Simulation summary

Task: estimate the B2GP-PLYP-D3(BJ)//ωB97X-D3(BJ) result for the gas-phase ion-pair formation e⁻ + SO2Cl2 → SO2Cl⁺ + Cl⁻ + e⁻ (remark: not checked against measurements).
Answer: thermodynamic energy threshold E_thr at 0 K 8.84 eV

Task: estimate the rev-vdW-DF2//r2SCAN+rVV10 result for the reaction Ru(chd)(CO)3 → Ru(chd)(CO)2* + CO (neutral ligand's displacement; chd = 1,3-cyclohexadiene) on SiO2(101) surface (α-cristobalite) bearing 4.9 OH/nm² as single silanols (A = 1.63 nm² per surface cell) (remark: not checked against measurements).
Answer: activation energy with respect to the adsorbed reactant 1.52 eV, relative energy of the transition state (zero = separated reactants) 0.97 eV, Ea,rev (from adsorbed products) 0.13 eV and max(Ej − Ei) over all states i and later states j of the reaction path, including the desorbed state 1.55 eV

Q: What does r2SCAN with HSE06 band edges give for Au on Ge's site in diamond-cubic Ge in Fd-3m (with the pure elements as reservoirs) (remark: an unsure finite-size correction; not checked against measurements)?
A: The formation energy for EF in the middle of the band gap is 1.24 eV and the lowest-formation-energy charge state at midgap is -1 e.

Q: What does HISS give for a Si dangling bond (backed by three Si, a centre of the Pb family) near the interface of structural model 2 of the Si(001)/SiO2 interface (1.1 Å deep in Si, measured from interface 1) (remark: one site in one model; one charge is only metastable; the same calculation in HSE06 failed its lab check)?
A: The thermodynamic charge-state transition energy (+1/0) from the top of the silicon valence band is -0.01 eV.

Task: estimate the harmonic transition-state theory on rev-vdW-DF2 result for CH3CH(CH3)OH* dissociation to CH3C(CH3)OH* + H* at the (0001) surface of ruthenium (remark: this method missed its lab check on barriers).
Answer: log₁₀ of the forward rate constant kf (s⁻¹) at 200 °C 5.4, log₁₀ of the forward rate constant kf (s⁻¹) at 300 °C 6.7, log₁₀ of the forward rate constant kf (s⁻¹) at 400 °C 7.6, log10 of the reverse rate coefficient in s⁻¹ per surface site at 300 °C, for unit coverages of the reacting species 5.4 and log10 of the reactive sticking coefficient at 300 °C -2.2

Task: estimate the r2SCAN result for Pd at the Σ3 (112)[1-10] symmetric tilt grain boundary in bcc Mo (substituting on the most open Mo site, one solute atom per 0.73 nm²) (remark: this method missed its lab check).
Answer: segregation energy relative to a substitutional site in bulk Mo (negative = favorable segregation) -0.43 eV

Task: estimate the transition-state theory on r2SCAN+rVV10 result for one CO2 molecule on free-standing monolayer h-BN with a ten-atom hole (two fused rings) whose 8 rim atoms each carry one H (the relaxed defect's two sides differ, and one is called the upper) (remark: not checked against measurements; rough, by a factor of ten or more; no tunnelling).
Answer: base-10 logarithm of the membrane-crossing rate per opening in s⁻¹ from the gas phase at 1 bar and 25 °C 4.8, log10 of the permeation rate prefactor (s⁻¹ per pore, from the gas phase at 1 bar, 25 °C) 5.2, base-10 logarithm of the membrane-crossing rate per opening in s⁻¹ from the gas phase at 1 bar and 400 °C 5.5 and log10 of the permeation rate prefactor (s⁻¹ per pore, from the gas phase at 1 bar, 400 °C) 5.7

Q: What does transition-state theory on optB88-vdW//r2SCAN+rVV10 (no better than guessing on published processes) give for the initial uptake of HfCl4 after the inhibitor (dimethylamino)trimethylsilane (100 Pa; a full layer wherever it stays) on adsorbate-free C54-TiSi2(001) with respect to amorphous SiO2 with 4.1 surface OH groups/nm² (under 10 Pa of precursor) (remark: r2SCAN+rVV10 missed its lab check on sticking probabilities; first steps on ideal surfaces, not a film's selectivity; one patch of a glass that a learned potential made; the slab has a lower form; this approach missed its lab check on selectivity; uptake on SiO2 may be too high; uptake on TiSi2(001) is rough)?
A: The log10 of the uptake rate ratio, TiSi2(001) versus SiO2, 150 °C is 12.7 and the log10 of the uptake rate ratio, TiSi2(001) versus SiO2, 250 °C is 11.1.

Task: estimate the scalar-relativistic LDA result for the Sn + Ta system (two neutral atoms in free space) (spin treatment: unrestricted, state: lowest found) (remark: unlike r2SCAN's).
Answer: net number of unpaired electrons at 1.6 Å 1 and net number of unpaired electrons at 2.4 Å 1

Q: What does r2SCAN give for a substitutional fluorine impurity (F_O) in amorphous In2O3 (site mean) (remark: a learned potential made the glass; not checked against measurements; the sites that gave a value needn't be typical)?
A: The energy of reaction of ½F2 with the oxygen vacancy of charge 0 to give a filled site of charge +1 (Fermi level at the bottom of the conduction band, negative if energetically favourable) is -5.14 eV and the energy of reaction of ½F2 with the oxygen vacancy of charge +2 to give a filled site of charge +1 (Fermi level at the bottom of the conduction band, negative if energetically favourable) is -4.00 eV.

Q: What does HSE06 give for V_O in amorphous In-Zn-O (In:Zn = 1:1 at. ratio) (remark: a learned potential made the glass; not checked against measurements)?
A: The site-to-site spread (SD) of the lowest single-jump vacancy barrier, q = +2 is 0.39 eV.

Task: estimate the r2SCAN-D4//ωB97X-D3(BJ) result for the gas-phase conversion of AlH(CH3)2 to AlH(SiCl3)(CH3) via silylation by Si2Cl6 with release of SiCl3CH3 (remark: not checked against measurements).
Answer: singlet TS enthalpy relative to isolated reactants (T = 298 K) 85.2 kJ/mol